HSE06 hybrid DFT gives MgZn2Al3 in Cmmm a D(E) averaged from about 0.2 eV below to about 0.2 eV above EF of 0.316 states/eV per atom, a Hill shear modulus of 25.40 GPa, a Young's modulus (Voigt–Reuss–Hill average) of 67.89 GPa, a Poisson's ratio from the Hill-averaged bulk and shear moduli of 0.336, a polycrystalline longitudinal sound velocity of 5.162 km s⁻¹ and a transverse elastic wave velocity in the polycrystal of 2.563 km s⁻¹. DFT (PBEsol) gives IrPt2Al2 in C2/m a volume per atom of 15 Å^3/atom. PET-OMat-S+D3(BJ) (machine-learned potential) predicts that B2Al2PAs3 in Cm has a Hill shear modulus of 63.64 GPa, a Young's modulus (Voigt–Reuss–Hill average) of 154.6 GPa, a Poisson's ratio from the Hill-averaged bulk and shear moduli of 0.215, an estimated Vickers hardness (empirical correlation) of 9.609 GPa, a polycrystalline longitudinal sound velocity of 6.678 km s⁻¹ and a transverse elastic wave velocity in the polycrystal of 4.024 km s⁻¹. vdW-DF-cx gives TlPbTeBr in R3m an enthalpy of formation of -0.6 eV per atom. WC gives alpha-NaAlO2 a median optical transition energy E_med of 11.98 eV. r2SCAN meta-GGA predicts that AuGaSn in F-43m (at the lattice parameters of NiGaSn) has a calculated band gap of 0.0 eV. DFT-LDA predicts that Au2MnGeS4 in I-4 (remark: doubtful: it includes the strain energy of another functional's geometry) has an enthalpy of formation of -0.2 eV per atom. HSE06 hybrid DFT gives RbK5P2 in P3m1 (-1.5% biaxial strain in the (0001) plane) (remark: without LO-TO splitting) a maximum zone-center phonon frequency (no LO-TO splitting) of 174 cm^-1. optPBE-vdW predicts that NbSb in P213 has a volume per atom of 21 Å^3/atom. PET-OMAD-S+D3(BJ) (machine-learned potential) gives Na2HgSiS2Se2 in C2 an enthalpy of formation of -0.8 eV per atom. r2SCAN meta-GGA predicts that InGa2BSb3P in Cm (+2% equibiaxial strain in (010)) (remark: doubtful) has a strain-induced change in total energy of 7.112 meV atom⁻¹. DFT (PBEsol) gives AgAlSiTeSe3 in P1 an enthalpy of formation of -0.4 eV per atom.